Formula	Space group	Case	Method	Result
ordered TiSi0.75Ge0.25	#47	+1% biaxial strain parallel to (010)	PBEsol	mean atomic volume 15 Å3/atom
O8P4Zr7	#2	uniaxial strain ε = +1.5% along [010]	SevenNet-0 (machine-learned potential)	strain energy per atom 0.603 meV atom⁻¹; σ (uniaxial, tension positive) 0.787 GPa
TiTaCo2Si2	P21/m	-	PET-OMat-S (machine-learned potential)	Voigt–Reuss–Hill shear modulus 105.8 GPa; Young's modulus (Voigt–Reuss–Hill average) 269.2 GPa
K3Re2OBr10	I4/mmm	-3% uniaxial strain along [001], other dimensions held	PBE	net magnetization 0.2 μB per atom